First-principles data

With r2SCAN meta-GGA, we obtain for monoclinic In3NP2 (No. 6) ((001)-plane biaxial strain: -1.6%) a strain perpendicular to the (001) plane of 0.956 %.

With DFT (PBE), we obtain for tetragonal Cd2Mg5O7 (No. 139) ((001)-plane biaxial strain: +3%) a strain perpendicular to the (001) plane of -2.421 %.

With r2SCAN meta-GGA, we obtain for tetragonal AlScLa2O6 (No. 87) ((001)-plane biaxial strain: +1%) a strain perpendicular to the (001) plane of -0.631 %.

With r2SCAN meta-GGA, we obtain for tetragonal Al2YLaO6 (No. 121) ((001)-plane biaxial strain: -1.5%) a strain perpendicular to the (001) plane of 1.157 %.

Calculations on scheelite-type NaO4I (I41/a) (+3% biaxial strain in the (001) plane) with DFT (PBE) yield a strain perpendicular to the (001) plane of -2.605 %.

With DFT (PBEsol), we obtain for tetragonal Ru9WTa2 (No. 123) ((001)-plane biaxial strain: +1%) a strain perpendicular to the (001) plane of -1.044 %.

Calculations on tetragonal ordered Sc0.5Al0.5N (No. 123) ((001)-plane biaxial strain: +1%) with DFT (PBE) yield a strain perpendicular to the (001) plane of -0.692 %.

With DFT (PBEsol), we obtain for tetragonal CdCa6Sr (No. 123) ((001)-plane biaxial strain: -1.6%) a strain perpendicular to the (001) plane of 2.386 %.